{"formula": "cesium silver scandium chloride Cs₂AgScCl₆", "sg": "Fm3̄m", "xc": "HSE06+D3", "formation energy [eV/atom]": -2.10}
{"formula": "marcasite-type nickel diarsenide", "xc": "r²SCAN+rVV10", "formation energy [eV/atom]": -0.30}
{"formula": "HgSrSbH", "sg": "P3̄m1", "xc": "PBEsol", "formation energy [eV/atom]": -0.51}
{"formula": "La-Mg-Zn compound LaMg₂Zn₂", "sg": "I4/mmm", "xc": "PBEsol", "formation energy [eV/atom]": -0.21}